Computed values

MACE-MPA-0 (machine-learned potential) predicts that RhPt4Ag3 (P3m1) has a G_H of 39.30 GPa, a Young's modulus E in the Hill approximation of 108.7 GPa, an elastic tensor component C11 of 233.6 GPa, an elastic tensor component C12 of 145.1 GPa, an elastic tensor component C13 of 99.92 GPa and an elastic tensor component C33 of 234.0 GPa.

GFN1-xTB (tight binding) predicts that Ni₄GeSi₃ (P4mm) has a G_H of 19.50 GPa, a Young's modulus E in the Hill approximation of 54.47 GPa, an elastic tensor component C11 of 108.9 GPa, an elastic tensor component C12 of 44.24 GPa, an elastic tensor component C13 of 85.66 GPa and an elastic tensor component C33 of 254.9 GPa.

PET-OMat-S (machine-learned potential) gives Hf₃Mn₄Al (R3̄m) a G_H of 68.38 GPa, a Young's modulus E in the Hill approximation of 176.7 GPa, an elastic tensor component C11 of 231.6 GPa, an elastic tensor component C12 of 95.56 GPa, an elastic tensor component C13 of 97.93 GPa and an elastic tensor component C33 of 228.8 GPa.

DFT (LDA) predicts that ZrMnIrGe (F4̄3m) has a G_H of 78.04 GPa, a Young's modulus E in the Hill approximation of 210.4 GPa, an elastic tensor component C11 of 357.3 GPa, an elastic tensor component C12 of 167.6 GPa and an elastic tensor component C44 of 68.47 GPa.

DFT (r2SCAN) predicts that Hf₂Co₂Ag (P4/mbm) has a G_H of 67.31 GPa, a Young's modulus E in the Hill approximation of 176.5 GPa, an elastic tensor component C11 of 224.9 GPa, an elastic tensor component C12 of 123.7 GPa, an elastic tensor component C13 of 112.8 GPa and an elastic tensor component C33 of 257.3 GPa.

SevenNet-0 (machine-learned potential) gives Ba₂RuCdN (P4/mmm) a G_H of 17.26 GPa, a Young's modulus E in the Hill approximation of 46.25 GPa, an elastic tensor component C11 of 61.14 GPa, an elastic tensor component C12 of 22.35 GPa, an elastic tensor component C13 of 32.25 GPa and an elastic tensor component C33 of 197.1 GPa.

PET-OMat-S (machine-learned potential) predicts that Ti₂Fe₂Rh₂SiAl (P4̄m2) has a G_H of 91.37 GPa, a Young's modulus E in the Hill approximation of 239.2 GPa, an elastic tensor component C11 of 338.7 GPa, an elastic tensor component C12 of 125.9 GPa, an elastic tensor component C13 of 161.3 GPa and an elastic tensor component C33 of 300.3 GPa.

SevenNet-l3i5+D3(BJ) (machine-learned potential) gives AlGaTe₂ (Cm) a G_H of 10.98 GPa, a Young's modulus E in the Hill approximation of 28.96 GPa and a VRH Poisson's ratio of 0.319.

MACE-MPA-0 (machine-learned potential) gives Zn2Ge2As3P (C2) a G_H of 29.51 GPa, a Young's modulus E in the Hill approximation of 77.20 GPa, a VRH Poisson's ratio of 0.308, a polycrystalline longitudinal sound velocity of 4.673 km/s, a transverse acoustic velocity v_T in polycrystalline form of 2.460 km/s and a θ_D from elastic constants of 289.5 K.

PET-OMat-S (machine-learned potential) gives Fe₄Co₂PdNi₃ (Amm2) a G_H of 69.14 GPa, a Young's modulus E in the Hill approximation of 181.1 GPa, a VRH Poisson's ratio of 0.309, a polycrystalline longitudinal sound velocity of 5.314 km/s, a transverse acoustic velocity v_T in polycrystalline form of 2.791 km/s and a θ_D from elastic constants of 409.7 K.

CHGNet 0.3.0 (machine-learned potential) predicts that AlFeO₃ (R3c) (remark: not the ground state) has a G_H of 73.94 GPa, a Young's modulus E in the Hill approximation of 191.3 GPa, an elastic tensor component C11 of 268.1 GPa, an elastic tensor component C12 of 120.0 GPa, an elastic tensor component C13 of 93.37 GPa and an elastic tensor component C33 of 245.4 GPa.

PET-OMAD-S (machine-learned potential) gives Pd₅Al (Pmmn) a G_H of 47.33 GPa, a Young's modulus E in the Hill approximation of 130.7 GPa, a VRH Poisson's ratio of 0.380, a polycrystalline longitudinal sound velocity of 4.762 km/s, a transverse acoustic velocity v_T in polycrystalline form of 2.093 km/s and a θ_D from elastic constants of 289.7 K.

MACE-MPA-0 (machine-learned potential) predicts that Fe₄C₂AsSe (P6̄m2) has a G_H of 20.26 GPa, a Young's modulus E in the Hill approximation of 57.16 GPa, an elastic tensor component C11 of 186.7 GPa, an elastic tensor component C12 of 98.92 GPa, an elastic tensor component C13 of 64.03 GPa and an elastic tensor component C33 of 149.0 GPa.

DFT (r2SCAN) gives BaCuPS4 (I-4) a G_H of 9.75 GPa, a Young's modulus E in the Hill approximation of 26.75 GPa, an elastic tensor component C11 of 67.32 GPa, an elastic tensor component C12 of 28.05 GPa and an elastic tensor component C13 of 30.73 GPa.

MACE-MPA-0 (machine-learned potential) gives La₄Tl₂O (I4/mmm) a G_H of 20.40 GPa, a Young's modulus E in the Hill approximation of 54.00 GPa, an elastic tensor component C11 of 87.84 GPa, an elastic tensor component C12 of 43.61 GPa, an elastic tensor component C13 of 33.85 GPa and an elastic tensor component C33 of 67.36 GPa.

SG4 predicts that Cu₂GeS₂Te (Imm2) has a G_H of 30.09 GPa, a Young's modulus E in the Hill approximation of 79.69 GPa, a VRH Poisson's ratio of 0.324, a polycrystalline longitudinal sound velocity of 4.651 km/s, a transverse acoustic velocity v_T in polycrystalline form of 2.373 km/s and a θ_D from elastic constants of 290.3 K.